a single Mn adatom at an A step (with a square microfacet) of Os(0001) by transition-state theory on PBEsol with r2SCAN+rVV10's prefactor (remark: the same calculation in r2SCAN+rVV10 missed its lab check on barriers) => Γ_hop per path on the terrace at 25 °C 2.2e+08 s⁻¹, Γ_hop per path on the terrace at 100 °C 1.4e+09 s⁻¹, Γ_hop per path on the terrace at 250 °C 1.2e+10 s⁻¹, Γ_hop per path on the terrace at 400 °C 3.9e+10 s⁻¹
single Pd adatom at a close-packed step on vicinal Ir(100) by transition-state theory on r2SCAN+rVV10 (remark: this method missed its lab check on barriers) => Γ_hop per path on the terrace at 25 °C 0.0021 s⁻¹, Γ_hop per path on the terrace at 100 °C 2.3 s⁻¹, Γ_hop per path on the terrace at 250 °C 6900 s⁻¹, Γ_hop per path on the terrace at 400 °C 580000 s⁻¹
one adsorbed nickel atom at a step with a triangular microfacet (B type) on the (111) surface of gold by transition-state theory on r2SCAN+rVV10 (remark: this method missed its lab check on barriers; the adatom is metastable, as it's lower once it enters or rearranges the surface) => Γ_hop per path on the terrace at 25 °C 1.9e+10 s⁻¹, Γ_hop per path on the terrace at 100 °C 4.6e+10 s⁻¹